| crystal | case | method | remark | result |
|---|---|---|---|---|
| the gas-phase reaction AlCl2Br → AlClBr + Cl | - | ωB97M-V//PBE0-D3(BJ) | not checked against measurements | bond dissociation enthalpy at 298 K 484.2 kJ/mol; Gibbs energy of reaction at 298 K and 1 bar 443 kJ/mol; Gibbs energy of reaction at 500 K and 1 bar 415 kJ/mol; Gibbs energy of reaction at 700 K and 1 bar 386 kJ/mol |
| the gas-phase reaction SnCl(OH)3 → Sn(OH)3 + Cl | - | ωB97M(2)//PBE0-D3(BJ) | - | bond dissociation enthalpy at 298 K 367.8 kJ/mol |
| gas-phase reaction CuBr → Cu + Br | - | ωB97M(2)//PBE0-D3(BJ) | - | bond dissociation enthalpy at 298 K 324.1 kJ/mol |
| gas-phase reaction BMe2Cl → BMeCl + Me | - | ωB97M(2)//PBE0-D3(BJ) | not checked against measurements | bond dissociation enthalpy at 298 K 444.1 kJ/mol |
| the gas-phase reaction AuMe(N2) → AuMe + N2 | - | r2SCAN-D4//PBE0-D3(BJ) | this method missed its lab check | bond dissociation enthalpy at 298 K 70.3 kJ/mol |
| gas-phase reaction Hf(NMe2)4(C2H4) → Hf(NMe2)4 + C2H4 | - | ωB97M-V//PBE0-D3(BJ) | not checked against measurements; a ligand is only loosely held | bond dissociation enthalpy at 298 K 12.7 kJ/mol; Gibbs energy of reaction at 298 K and 1 bar -26 kJ/mol; Gibbs energy of reaction at 500 K and 1 bar -55 kJ/mol; Gibbs energy of reaction at 700 K and 1 bar -83 kJ/mol |
| gas-phase reaction AlMe2(tBu) → AlMe2 + tBu | - | CCSD(T)//PBE0-D3(BJ) | not checked against measurements | bond dissociation enthalpy at 298 K 293.0 kJ/mol |
| the gas-phase reaction Zn(allyl)Cl → ZnCl + allyl | - | r2SCAN-D4//PBE0-D3(BJ) | not checked against measurements | bond dissociation enthalpy at 298 K 217.4 kJ/mol |
| the gas-phase reaction CF4 → CF3 + F | - | CCSD(T)//PBE0-D3(BJ) | - | bond dissociation enthalpy at 298 K 540.4 kJ/mol |
| gas-phase reaction AsI2 → AsI + I | - | ωB97M-V//PBE0-D3(BJ) | - | bond dissociation enthalpy at 298 K 178.5 kJ/mol; Gibbs energy of reaction at 298 K and 1 bar 146 kJ/mol; Gibbs energy of reaction at 500 K and 1 bar 122 kJ/mol; Gibbs energy of reaction at 700 K and 1 bar 99 kJ/mol |
| gas-phase reaction Se(CF3)2 → Se(CF3) + CF3 | - | ωB97M(2)//PBE0-D3(BJ) | - | bond dissociation enthalpy at 298 K 267.5 kJ/mol |
| the gas-phase reaction HfBr2 → HfBr + Br | - | CCSD(T)//PBE0-D3(BJ) | not checked against measurements; spin-orbit coupling is treated only roughly | bond dissociation enthalpy at 298 K 455.5 kJ/mol |
| gas-phase reaction Ti(NMe2)3(OMe) → Ti(NMe2)2(OMe) + NMe2 | - | r2SCAN-D4//PBE0-D3(BJ) | not checked against measurements | bond dissociation enthalpy at 298 K 316.5 kJ/mol |
| gas-phase reaction AlMe2Cl(NHMe2) → AlMe2Cl + HNMe2 | - | ωB97M(2)//PBE0-D3(BJ) | this method missed its lab check | bond dissociation enthalpy at 298 K 135.3 kJ/mol |
| the gas-phase reaction Ti(nPr)(NMe2)3 → Ti(NMe2)3 + nPr | - | PBE0-D3(BJ) | - | bond dissociation enthalpy at 298 K 243.9 kJ/mol; reaction entropy at 298 K and 1 bar 198 J/(mol K) |
| gas-phase reaction Ti(SiH3)(OMe)3 → Ti(SiH3)(OMe)2 + OMe | - | ωB97M(2)//PBE0-D3(BJ) | not checked against measurements | bond dissociation enthalpy at 298 K 433.4 kJ/mol |
| gas-phase reaction GeH3(OMe) → GeH2(OMe) + H | - | ωB97M(2)//PBE0-D3(BJ) | - | bond dissociation enthalpy at 298 K 349.0 kJ/mol |
| gas-phase reaction TiCl3(iPr-amd) → TiCl3 + iPr-amd | iPr-amd: N,N'-diisopropylacetamidinato | CCSD(T)//PBE0-D3(BJ) | not checked against measurements | bond dissociation enthalpy at 298 K 366.6 kJ/mol |
| gas-phase reaction SiF4(thf) → SiF4 + THF | thf: tetrahydrofuran | PBE0-D3(BJ) | not checked against measurements | bond dissociation enthalpy at 298 K 18.7 kJ/mol; reaction entropy at 298 K and 1 bar 146 J/(mol K) |
| gas-phase reaction TiMe3 → TiMe2 + Me | - | PBE0-D3(BJ) | - | bond dissociation enthalpy at 298 K 260.8 kJ/mol; reaction entropy at 298 K and 1 bar 141 J/(mol K) |
| gas-phase reaction In(hfac) → In + hfac | hfac: hexafluoroacetylacetonato | ωB97M-V//PBE0-D3(BJ) | not checked against measurements; spin-orbit coupling is treated only roughly | bond dissociation enthalpy at 298 K 409.0 kJ/mol; Gibbs energy of reaction at 298 K and 1 bar 366 kJ/mol; Gibbs energy of reaction at 500 K and 1 bar 336 kJ/mol; Gibbs energy of reaction at 700 K and 1 bar 305 kJ/mol |
| the gas-phase reaction SiH3(NHiPr) → SiH3 + NHiPr | - | CCSD(T)//PBE0-D3(BJ) | not checked against measurements | bond dissociation enthalpy at 298 K 402.7 kJ/mol |
| the gas-phase reaction Al(thd)3 → Al(thd)2 + thd | thd: 2,2,6,6-tetramethyl-3,5-heptanedionato | r2SCAN-D4//PBE0-D3(BJ) | not checked against measurements; the program warned about an electronic state | bond dissociation enthalpy at 298 K 427.2 kJ/mol |
| gas-phase reaction Sn(NMe2) → Sn + NMe2 | - | ωB97M(2)//PBE0-D3(BJ) | not checked against measurements; spin-orbit coupling is treated only roughly | bond dissociation enthalpy at 298 K 239.5 kJ/mol |
| gas-phase reaction TeH(NiPr2) → TeH + NiPr2 | - | ωB97M-V//PBE0-D3(BJ) | not checked against measurements; spin-orbit coupling is treated only roughly | bond dissociation enthalpy at 298 K 155.7 kJ/mol; Gibbs energy of reaction at 298 K and 1 bar 107 kJ/mol; Gibbs energy of reaction at 500 K and 1 bar 73 kJ/mol; Gibbs energy of reaction at 700 K and 1 bar 40 kJ/mol |
| the gas-phase reaction Zr(NMe2)3(OtBu) → Zr(NMe2)3 + OtBu | - | r2SCAN-D4//PBE0-D3(BJ) | not checked against measurements | bond dissociation enthalpy at 298 K 467.6 kJ/mol |
| gas-phase reaction B(OiPr)3 → B(OiPr)2 + OiPr | - | ωB97M(2)//PBE0-D3(BJ) | not checked against measurements | bond dissociation enthalpy at 298 K 571.7 kJ/mol |
| gas-phase reaction AgH → Ag + H | - | ωB97M(2)//PBE0-D3(BJ) | not checked against measurements | bond dissociation enthalpy at 298 K 224.3 kJ/mol |
| gas-phase reaction Ni(CO)3(OH2) → Ni(CO)3 + H2O | - | CCSD(T)//PBE0-D3(BJ) | - | bond dissociation enthalpy at 298 K 27.3 kJ/mol |
| the gas-phase reaction SiF3(NCO) → SiF3 + NCO | - | PBE0-D3(BJ) | not checked against measurements | bond dissociation enthalpy at 298 K 519.9 kJ/mol; reaction entropy at 298 K and 1 bar 157 J/(mol K) |
| gas-phase reaction IrCp(chd) → Ir(chd) + Cp | chd: 1,3-cyclohexadiene | ωB97M(2)//PBE0-D3(BJ) | not checked against measurements | bond dissociation enthalpy at 298 K 560.2 kJ/mol |
| gas-phase reaction SbMe2(iBu) → SbMe2 + iBu | - | ωB97M(2)//PBE0-D3(BJ) | - | bond dissociation enthalpy at 298 K 246.7 kJ/mol |